Q: What does PBE0-D3(BJ)//ωB97X-D3(BJ) give for an intermediate of the gas-phase ligand exchange Ru(MeCp)2 + Al(CH3)3 → Ru(MeCp)(CH3) + Al(MeCp)(CH3)2 (singlet, with both the old and the new bonds) (remark: not checked against measurements)?
A: The ΔH_298 with respect to the isolated reactants is 117.0 kJ/mol.